Simulation summary

1. GaF3, (10-10) film, about 7 Å thick, with Br for the outermost F: LDA VBM depth below vacuum 7.7 eV
2. BeZnCd2SeTe3 [Cm]: PBEsol longitudinal wave speed c$_L$ in a polycrystal 3.639 km/s, speed of sound (shear waves, polycrystal) 1.860 km/s, Debye temperature (elastic) 204.8 K
3. Fe5Si3 [P63/mcm]: HISS DOS within ~0.4 eV of E$_F$ 0.191 states/eV per atom, spin polarization P close to the Fermi level -9.71 %, largest atomic spin magnetic moment 2.623 μB [experiment: ordered moment 1.55 μB (Mn5Si3 type, for Fe, other of two inequivalent Fe sites)]
4. HMnNiO$_3$ [No. 36], neutral interstitial lithium, 24-atom supercell, referenced to the pure elements: PBEsol formation enthalpy -0.4 eV
5. magnesium cadmium iodide (MgCdI$_4$) [No. 10]: rev-vdW-DF2 electron band mass 0.38 m_0
6. tungsten diphosphide [No. 12], neutral native tungsten interstitial, supercell of 36 atoms: r²SCAN DOS within ~0.4 eV of E$_F$ 0.346 states/eV per atom
7. Sr$_4$Ir$_2$NiPtGa$_8$ [No. 8]: r²SCAN E$_{form}$ -0.6 eV per atom
8. Mg-Pd-Cu compound Mg$_3$PdCu [No. 63]: PET-OMat-S (machine-learned potential) E$_{form}$ -0.3 eV per atom
9. Sc6RuTe2 [P31m], P substituting for Te, 1 in 6: HSE06 DOS within ~0.4 eV of E$_F$ 0.614 states/eV per atom
10. Mn-Fe compound MnFe [No. 187], aluminum-on-iron substitution, sublattice concentration 1/18: AM05 DOS within ~0.4 eV of E$_F$ 1.219 states/eV per atom
11. HfZrSSe$_3$ [No. 8]: GLLB-SC hole conductivity effective mass (directional harmonic mean) 0.327 m_0
12. Ag-Cu compound Ag$_4$Cu$_3$ [No. 12], (001) surface, film 15.1 angstroms in thickness: HSE06 E$_{vac}$ − E$_F$ 4.0 eV